| compound | symmetry | system | method | remark | ΔH_f (E_F = E_VBM + E_g/2) [eV] |
|---|---|---|---|---|---|
| GaIn7O12 | C2/c | Mg-for-In substitution (Mg_In), under growth conditions most conducive to the defect, on the 4a site at (0, 0, 0) | r²SCAN with HSE06 band edges | further charges may be stable | 1.73 |
| chalcopyrite GeP2Zn | - | Ge vacancy (V_Ge), in the growth regime where the defect forms most readily | r²SCAN with HSE06 band edges | further charges may be stable | 1.98 |
| AgAlCd2O4 | I-42m | F-for-O substitution (F_O), reservoirs: phases into which the host would decompose | r²SCAN with HSE06 band edges | - | 0.02 |
| cubic O3Sc2 | - | native O interstitial (O_i), in the growth regime where the defect forms most readily | r²SCAN with HSE06 band edges | - | 0.94 |
| rutile SnO2 | P42/mnm | Si on Sn's site, in the growth that favours it most | r²SCAN with HSE06 band edges | - | 1.72 |
| Mg2ZnSe2S | Cmc21 | Al on Zn's site, in the growth that favours it most | r²SCAN with HSE06 band edges | further charges may be stable | -0.49 |
| BiFS2Sr | P4/nmm | Bi vacancy (V_Bi), in the growth regime where the defect forms most readily | r²SCAN+rVV10 with HSE06 band edges | By its imaginary polar vibration the perfect crystal would distort at 0 K, and these numbers are for the undistorted form | 1.09 |
| cation-ordered rock-salt Li3NbO4 | - | Co-for-Li substitution (Co_Li), in the growth regime where the defect forms most readily | r²SCAN with HSE06 band edges | further charges may be stable | -0.10 |